First-principles data

Within PBE, the neutral point defect V_N (next to 1 Ge and 2 Si) in GeSiN2O in Cm, No. 8 (30-atom host supercell, chemical potentials taken from the elemental phases) (remark: doubtful: it includes the strain energy of another functional's geometry) is found to have an energy of formation of 4.08 eV.

Within LDA, a neutral Ge-on-N antisite (site 2 of 2) in β-Ge3N4 in P63/m (28-atom cell, Ge-rich) (remark: doubtful: it includes the strain energy of another functional's geometry) is found to have an energy of formation of 3.73 eV.

The neutral point defect V_Li (site 3 of 5) in Li5PCl2 in P2/m, No. 10 (32-atom host supercell, chemical potentials taken from the elemental phases) was studied in PBE, where its energy of formation equals 1.69 eV.

A neutral Hf-on-Zr antisite in HfTiZr2O8 in I-42m (48-atom cell, from the pure elements) was studied in PBEsol, where its energy of formation equals -0.07 eV.

A neutral H interstitial in Mo4SSe7 in Pm (24-atom cell, from the pure elements) was studied in rev-vdW-DF2, where its energy of formation equals 1.08 eV.

The neutral point defect Ba_i in BaPd2As2 in P2/m, No. 10 (30-atom host supercell, chemical potentials taken from the elemental phases) was studied in PBE (remark: doubtful: it includes the strain energy of another functional's geometry), where its energy of formation equals 3.00 eV.

Within r2SCAN+rVV10, a neutral Si-on-Ti antisite in Ti2SiGe in C2/m (28-atom cell, from the pure elements) (remark: doubtful: it includes the strain energy of another functional's geometry) is found to have an energy of formation of 1.65 eV.

Within r2SCAN, a neutral Mo-on-As antisite (next to 2 Hf and 4 Mo) in HfMoAs2 in Imm2 (36-atom cell, from the pure elements) (remark: doubtful: it includes the strain energy of another functional's geometry) is found to have an energy of formation of 3.22 eV.

The neutral point defect V_Mg in S-phase MgCuAl2 (32-atom host supercell, chemical potentials taken from the elemental phases) was studied in MACE-MPA-0 (machine-learned potential), where its energy of formation equals 1.18 eV.

The neutral point defect Mo_Se (site 1 of 7) in Nb2Mo2SSe7 in P3m1, No. 156 (36-atom host supercell, chemical potentials taken from the elemental phases) was studied in SevenNet-l3i5 (machine-learned potential) (remark: doubtful: it includes the strain energy of another functional's geometry), where its energy of formation equals 3.87 eV.

Within PBE, the neutral point defect V_Cu in Zr4CuHg in P4/mmm, No. 123 (24-atom host supercell, chemical potentials taken from the elemental phases) is found to have an energy of formation of 1.04 eV.

The neutral point defect V_N in calcium nitride hydride in P-3m1, No. 164 (36-atom host supercell, chemical potentials taken from the elemental phases) was studied in PBE (remark: doubtful: it includes the strain energy of another functional's geometry), where its energy of formation equals 3.13 eV.

Within PBE, the neutral point defect Ni_i in CoNi2TeO6 in R3, No. 146 (40-atom host supercell, chemical potentials taken from the elemental phases) (remark: doubtful) is found to have an energy of formation of 2.20 eV.

Within PBE, the neutral point defect Ge_Si in Mg4SiGe in P4/mmm, No. 123 (24-atom host supercell, chemical potentials taken from the elemental phases) is found to have an energy of formation of -0.35 eV.

Within PET-OMat-S+D3(BJ) (machine-learned potential), the neutral point defect P_Sb in Ga3PAsSb in Imm2, No. 44 (30-atom host supercell, chemical potentials taken from the elemental phases) is found to have an energy of formation of -0.73 eV.

Within PBE, the neutral point defect Se_i in sulvanite-type copper vanadium selenide (32-atom host supercell, chemical potentials taken from the elemental phases) (remark: doubtful: it includes the strain energy of another functional's geometry) is found to have an energy of formation of 2.38 eV.

The neutral point defect Zn_i in CdZn5O6 in P3m1, No. 156 (36-atom host supercell, chemical potentials taken from the elemental phases) was studied in r2SCAN, where its energy of formation equals 1.49 eV.

The neutral point defect Li_i in alpha-cristobalite-like carbon dioxide (supercell size: 24 atoms, chemical potential limit: O-rich) was studied in SevenNet-0 (machine-learned potential), where its energy of formation equals -3.22 eV.

The neutral point defect H_i in Ga2AsSb in R3m, No. 160 (32-atom host supercell, chemical potentials taken from the elemental phases) was studied in PBEsol, where its energy of formation equals 1.29 eV.

A neutral N vacancy (next to 3 Si) in GeSi5N8 in I-4 (28-atom cell, from the pure elements) was studied in LDA (remark: doubtful: it includes the strain energy of another functional's geometry), where its energy of formation equals 5.78 eV.

Within PBE, the neutral point defect Ge_Si (site 1 of 4) in GeSi4 in C2/m, No. 12 (supercell size: 30 atoms, chemical potential limit: Si-rich) is found to have an energy of formation of 0.00 eV.

Within LDA, a neutral H interstitial in La2TiBiO6 in R3 (30-atom cell, from the pure elements) (remark: doubtful: it includes the strain energy of another functional's geometry) is found to have an energy of formation of -0.54 eV.

The neutral point defect La_Al in Li2LaAl in Fm-3m, No. 225 (32-atom host supercell, chemical potentials taken from the elemental phases) was studied in optB88-vdW (remark: doubtful: it includes the strain energy of another functional's geometry), where its energy of formation equals 2.57 eV.

The neutral point defect V_Si (site 1 of 3) in Sn2CSi5 in Cmm2, No. 35 (32-atom host supercell, chemical potentials taken from the elemental phases) was studied in PET-OMAD-S (machine-learned potential), where its energy of formation equals 0.95 eV.

Within PBE, the neutral point defect Cd_Ga in MgCdGa4O8 in F-43m, No. 216 (28-atom host supercell, chemical potentials taken from the elemental phases) is found to have an energy of formation of 3.90 eV.

The neutral point defect Ni_i in RuNi3Si8 in Cmmm, No. 65 (24-atom host supercell, chemical potentials taken from the elemental phases) was studied in SevenNet-l3i5 (machine-learned potential) (remark: doubtful: it relaxed to a cell whose proportions differ from the given one's by over 8%), where its energy of formation equals -0.05 eV.

Within r2SCAN, a neutral V vacancy in β-Mn2V2O7 in C2/m (33-atom cell, from the pure elements) (remark: not the ground state; doubtful: it includes the strain energy of another functional's geometry) is found to have an energy of formation of 8.14 eV.

The neutral point defect V_Te (site 4 of 4) in MoSeTe in Cm, No. 8 (24-atom host supercell, chemical potentials taken from the elemental phases) was studied in r2SCAN+rVV10, where its energy of formation equals 2.91 eV.

Within PBEsol, the neutral point defect H_i in BaPbNb2O6 in Fm-3m, No. 225 (30-atom host supercell, chemical potentials taken from the elemental phases) is found to have an energy of formation of 1.06 eV.

A neutral N vacancy in InN in F-43m (32-atom cell, N-rich) was studied in PBE (remark: doubtful: it includes the strain energy of another functional's geometry), where its energy of formation equals 1.10 eV.

A neutral N interstitial in TaNbN2 in P-6m2 (32-atom cell, from the pure elements) was studied in LAK (remark: doubtful: it includes the strain energy of another functional's geometry), where its energy of formation equals 5.43 eV.

A neutral Si interstitial in SnPbSi2Ge4 in I-4 (32-atom cell, from the pure elements) was studied in MACE-MPA-0 (machine-learned potential), where its energy of formation equals 1.84 eV.